Simulation summary

PBEsol gives monoclinic Al3As2Cd3SbSe3 (#8) a calculated band gap of 0.89 eV. HSE06 gives Mg2CdSc6In3 (C2/m) (+2.4% biaxial strain in the (100) plane) a calculated band gap of 0.00 eV. PBEsol gives tetragonal Ge2O8TaY (#119) a calculated band gap of 3.69 eV. revM06 predicts that orthorhombic TiS2 (titanium disulfide) (#61) has a calculated band gap of 2.75 eV. In experiments on TiS2 (P-3m1), the band gap is 0.2 eV (approximate, degenerate semiconductor). HSE06 predicts that Cu6InAl (P-6m2) has a calculated band gap of 0.00 eV. PBEsol+SOC gives CdPb2SeTe2 (I-4m2) a calculated band gap of 0.59 eV. DD-PBE0 gives triclinic Br4MoO (#1) a calculated band gap of 1.31 eV. HISS predicts that Sr2LaBiO6 (R-3) has a calculated band gap of 4.86 eV. HSE06 gives monoclinic ordered Mg0.5Hg0.5Se0.5Te0.5 (#8) (same cell size and shape as MnHgSeTe) a calculated band gap of 0.61 eV. DD-RSH-CAM predicts that rhombohedral Al2Ca3Te6 (#146) (biaxially strained by -3% in the (0001) plane) has a calculated band gap of 2.16 eV. HSE06 gives tetragonal NiTa (#129) (biaxially strained by -0.75% in the (001) plane) a calculated band gap of 0.00 eV. r2SCAN+rVV10 predicts that CdHg4Se3Te2 (Imm2) (+1.6% biaxial strain in the (001) plane, other dimensions held) has a calculated band gap of 0.00 eV. HSE06 gives monoclinic ordered In0.5Al0.5S0.5Te0.25Se0.25 (#6) a calculated band gap of 1.76 eV. r²SCAN predicts that trigonal Cd5PbS4Se2 (#156) has a calculated band gap of 1.35 eV. GW (G0W0 from r2SCAN) predicts that monoclinic ordered Ga0.5Al0.5BN2 (#6) has a calculated band gap of 5.30 eV. HSE06 gives tetragonal BC2Mg2 (#139) a calculated band gap of 0.00 eV.